{"formula": "Mg2YAu", "sg": "Cmcm, #63", "xc": "optB86b-vdW", "remark": "doubtful: it includes the strain energy of another functional's geometry", "energy of formation [eV per atom]": -0.52}
{"formula": "Ga4AlAsSb4", "sg": "R3m", "xc": "LDA", "remark": "doubtful: it includes the strain energy of another functional's geometry", "energy of formation [eV per atom]": -0.15}
{"formula": "ScInTe3", "sg": "Cmc21, #36", "case": "freestanding sheet, layer count 1", "xc": "LDA", "remark": "doubtful: it includes the strain energy of another functional's geometry", "energy of formation [eV per atom]": -0.73}
{"formula": "Ag2SnSeTe2", "sg": "Cmc21", "xc": "PET-MAD-S 1.6 (machine-learned potential)", "energy of formation [eV per atom]": -0.19}
{"formula": "TlLaCu2Cl6", "sg": "R-3", "xc": "PBEsol", "energy of formation [eV per atom]": -1.31}
{"formula": "BaScZn2", "sg": "P4/mmm, #123", "xc": "optB88-vdW", "remark": "doubtful: it includes the strain energy of another functional's geometry", "energy of formation [eV per atom]": -0.23}
{"formula": "Li4ZnN2", "sg": "R-3m, #166", "xc": "HSE06", "energy of formation [eV per atom]": -0.41}
{"formula": "Pb3CdSSe3", "sg": "Cm, #8", "xc": "HSE06", "energy of formation [eV per atom]": -0.59}
{"formula": "Ni5Si", "sg": "P-62m, #189", "xc": "r²SCAN", "energy of formation [eV per atom]": -0.24}
{"formula": "La6AlCrO2", "sg": "Fm-3m, #225", "xc": "HSE06", "remark": "doubtful: it includes the strain energy of another functional's geometry", "energy of formation [eV per atom]": -1.26}
{"formula": "CaNiO3", "sg": "R-3c, #167", "xc": "PBEsol", "energy of formation [eV per atom]": -1.65}
{"formula": "NbV3Mo2Si2", "sg": "Pmm2, #25", "xc": "optB88-vdW", "remark": "doubtful: it includes the strain energy of another functional's geometry", "energy of formation [eV per atom]": -0.34}
{"formula": "Sc6As2PSb3", "sg": "C2/m, #12", "xc": "optB88-vdW", "remark": "doubtful: it includes the strain energy of another functional's geometry", "energy of formation [eV per atom]": -1.23}
{"formula": "Rh4Co", "sg": "I4/m, #87", "xc": "SevenNet-0 (machine-learned potential)", "energy of formation [eV per atom]": 0.03}
{"formula": "Ta3VMn2Os2", "sg": "I4mm, #107", "xc": "PBEsol", "energy of formation [eV per atom]": -0.26}
{"formula": "HfCuZn", "sg": "P-6m2", "xc": "LDA", "remark": "doubtful: it includes the strain energy of another functional's geometry", "energy of formation [eV per atom]": -0.19}
{"formula": "CoS2O6F2", "sg": "P-3, #147", "case": "freestanding sheet, layer count 1", "xc": "SOGGA", "remark": "doubtful: it includes the strain energy of another functional's geometry", "energy of formation [eV per atom]": -1.43}
{"formula": "HfVSe4", "sg": "P21/m", "case": "sheet, 1 layer", "xc": "r²SCAN+D3(BJ)", "energy of formation [eV per atom]": -1.07}
{"formula": "Zr2TiN", "sg": "Immm, #71", "xc": "HSE06", "remark": "doubtful: it includes the strain energy of another functional's geometry", "energy of formation [eV per atom]": -1.03}
{"formula": "Pb4SnTe5", "sg": "Immm, #71", "xc": "r²SCAN", "energy of formation [eV per atom]": -0.46}
{"formula": "In3AlGaPAs4", "sg": "C2, #5", "xc": "PBEsol", "energy of formation [eV per atom]": -0.26}
{"formula": "In2Sb4S8ClF", "sg": "Cm, #8", "xc": "r²SCAN+D4", "remark": "doubtful: it includes the strain energy of another functional's geometry", "energy of formation [eV per atom]": -0.74}
{"formula": "V5Ir", "sg": "Cmmm, #65", "xc": "r²SCAN+rVV10", "energy of formation [eV per atom]": -0.35}
{"formula": "Ba2Cu3AgO4", "sg": "C2/m", "xc": "MACE-MPA-0 (machine-learned potential)", "energy of formation [eV per atom]": -1.38}